PBEsol+D3 gives Cu$_{3}$InGa$_{2}$Te$_{6}$ in #8 (remark: doubtful: it includes the strain energy of another functional's geometry) an alloy formation enthalpy from the R3m parent compounds CuGaTe$_{2}$ and CuInTe$_{2}$ of -0.611 meV atom⁻¹.